DFT results

phenylamine adsorbed on an unpassivated rhodium (111) surface (molecular adsorbate, areal density 1.01 nm⁻²) was studied in r2SCAN+rVV10, where its shortest C-Rh bond length between adsorbate and surface equals 2.12 Å, its shortest N-Rh bond length between adsorbate and surface equals 2.17 Å, its maximum adsorption-induced C–C bond length change equals 0.079 Å and its largest C-N bond length change, adsorbed minus free molecule equals 0.048 Å.
Within rev-vdW-DF2, CH3N(CH)CH3* on Al/Rh-terminated RhAl(110) is found to have a minimum adsorbate–surface C–Rh distance of 2.00 Å and a longest intra-adsorbate C-N bond length of 1.47 Å.